Sn diffusion along the Ir(111)/Ti-terminated TiN(111) coincidence interface (matched at 16:13 surface cells, rotated by 13.9°, TiN strained by 0.8% and 0.8%) was studied in RPBE (remark: the same calculation in r2SCAN missed its lab check; an idealized interface), where its energy difference between substitutional Sn and the most stable state of Sn there equals 0.00 eV.